Calculated properties

silicon, interstitial Si, charge -1, spin 1/2, about C2v symmetry, nucleus: Si with 5 Si at 2.35 to 2.46 Å, 2.46 Å from the atom with the most spin, mean of 2 alike by r2SCAN on HSE06 geometries (remark: probably depends on the cell's size; sensitive to the k-mesh) => integrated spin magnetization in the atom's Voronoi volume 0.016 electrons
amorphous In-Ga-Zn oxide (In:Ga:Zn = 1:1:4), O atom (bonded to 2 In and 2 Zn at 2.01 to 2.17 Å), defect-free, quenched sample 3 by r2SCAN with semicore states (remark: such values missed their lab check; a learned potential made the glass) => NQCC C_Q for ¹⁷O -3.48 MHz
1,3-c-C6H8 adsorbate on Mo(321), chd: 1,3-cyclohexadiene by optB88-vdW//rev-vdW-DF2 (remark: the same calculation in rev-vdW-DF2 missed its lab check) => adsorption energy (negative values indicate binding) -2.87 eV, E_form using CH4 gas and H2 gas as references 3.64 eV
single aluminum atom substituted into the iridium lattice 3.8 Å beneath the (100) face by RPBE on rescaled rev-vdW-DF2 geometries (remark: the same calculation in rev-vdW-DF2 missed its lab check on pure metals; the real surface reconstructs, unlike this one) => energy to replace one iridium atom with aluminum using the elemental solids as reservoirs -1.31 eV
amorphous indium gallium zinc oxide with an atomic ratio of In:Ga:Zn = 1:2:1, Ga atom (bonded to 4 O at 1.84 to 2.00 Å), defect-free, melt-quenched sample 2 by LAK on r2SCAN geometries (remark: such values missed their lab check; a learned potential made the glass) => NQCC C_Q for Ga-71 25.5 MHz
t-HfO2:Al (P42/nmc) with 6.25% Al on the cation sublattice and 1.56% charge-compensating V_O on the O sublattice, lattice-matched to the polar phase's (001) plane under +3% biaxial strain, own minimum-energy orientation, cation disorder from a single Hf30Al2O63 SQS by r2SCAN+rVV10 (remark: the tetragonal cell is distorted, and is tetragonal only on average) => volumetric mass density 9.649 g cm⁻³, effective polar phonon frequency ω_eff 269 cm-1
a-Si3N4 surface bearing 4.3 NH2 groups and 4.3 NH groups per nm², reaction N-H* + Hf(MeCp)2Me2 → N-Hf(MeCp)2Me* + CH4 (Hf(MeCp)2Me2 = dimethylbis(methylcyclopentadienyl)hafnium), supercell area 2.33 nm², p_gas = 10 Pa by transition-state theory on HSE06-D3(BJ)//r2SCAN+rVV10 (remark: r2SCAN+rVV10 missed its lab check on sticking probabilities; its edge-sharing tetrahedra may be unusually reactive; one patch of a glass that a learned potential made; the slab has a lower form) => activation energy for reaction out of the adsorbed state from the Arrhenius equation at 250 °C 0.92 eV, log10(k/s⁻¹) from the adsorbed state at 250 °C 1.9, log10 kr (reverse reaction, kr in s⁻¹) at 250 °C -12.4, log10 of the reaction probability per surface collision at 250 °C -7.4
the reaction PF2* → PF* + F* on Al/Co-terminated CoAl(110) by rev-vdW-DF2 (remark: not checked against measurements) => reaction energy at infinite separation of the adsorbed species 0.04 eV